First-principles data

| formula | case | functional | remark | a-axis soft-mode frequency [1/cm] | soft-mode frequency ω_s in the b direction [1/cm] | soft-mode frequency along the c axis [1/cm] | soft-mode fraction of the ionic dielectric constant along a | soft-mode share of the b-axis lattice permittivity | soft-mode fraction of the ionic dielectric tensor component ε_ion,cc |
|---|---|---|---|---|---|---|---|---|---|
| perovskite SrZrO₃ supercell of 8 formula units with 1 Zr replaced by Ga and another 1 by Ta | most stable configuration found, fully relaxed, P1̄ symmetry, pseudocubic a ≤ b ≤ c | r2SCAN+rVV10 | this method missed its lab check | 209 | 221 | 68 | 0.19 | 0.16 | 0.15 |
| perovskite SrHfO3 with 1 Bi for Sr and 1 K for Sr in 8 formula units | lowest arrangement found, stress-free, space group Pm, pseudocubic axes a ≤ b ≤ c | LDA | the same calculation in r2SCAN+rVV10 missed its lab check; the cell is polar, so this may be a frozen ferroelectric's response | 44 | 53 | 61 | 0.32 | 0.26 | 0.12 |
| perovskite (BaTiO₃)_8 containing 1 Ba-site Nd and 1 Ti-site Al | one quasi-random supercell, stress: none, space group: R3m, pseudocubic axes: a ≤ b ≤ c | LDA | the same calculation in r2SCAN+rVV10 missed its lab check; the cell is polar, so this may be a frozen ferroelectric's response | 65 | 65 | 65 | 0.34 | 0.34 | 0.34 |
| Ruddlesden-Popper Sr5Ti4O13 with 2 Sn for Ti in 2 formula units | lowest arrangement found, stress-free, space group Aea2, the ideal Ruddlesden-Popper cell's axes a ≤ b | r2SCAN+rVV10 | this method missed its lab check; functionals disagree on whether it's polar; its symmetry isn't settled | 15 | 15 | 181 | 0.52 | 0.52 | 0.11 |
| Sn-substituted Ruddlesden-Popper Sr₅Ti₄O₁₃ (1 Sn on Ti sites per 2 f.u.) | zero-stress equilibrium, P1 structure, high-symmetry RP parent axes a ≤ b | PBEsol | the same calculation in r2SCAN+rVV10 missed its lab check; functionals disagree on whether it's polar; the cell is polar, so this may be a frozen ferroelectric's response | 25 | 31 | 123 | 0.12 | 0.27 | 0.10 |
| perovskite BaZrO3 with 1 Ga for Zr and 1 F for O in 8 formula units | lowest arrangement found, stress-free, space group P4, pseudocubic axes a ≤ b ≤ c | r2SCAN+rVV10 | this method missed its lab check; functionals disagree on whether it's polar | 119 | 119 | 115 | 0.29 | 0.29 | 0.46 |
| anatase TiO₂ co-doped with 1 Al and 1 V on Ti sites per 16 formula units | stress-free Pm cell, most stable ordering found, in the frame of the ideal anatase cell with a ≤ b | LDA | the same calculation in r2SCAN+rVV10 missed its lab check; the cell is polar, so this may be a frozen ferroelectric's response | 253 | 206 | 327 | 0.49 | 0.13 | 0.18 |
| perovskite superlattice with SrTiO₃ and SrHfO₃ layered parallel to the (001) plane | alternating 3 and 1 cation layers, stress-free, SG Pc (No. 7), pseudocubic a ≤ b | PBEsol | the same calculation in r2SCAN+rVV10 missed its lab check; functionals disagree on how polar it is; the cell is polar, so this may be a frozen ferroelectric's response; its symmetry isn't settled; omits the quantum motion that keeps real SrTiO3 non-polar | 26 | 26 | 140 | 0.32 | 0.32 | 0.10 |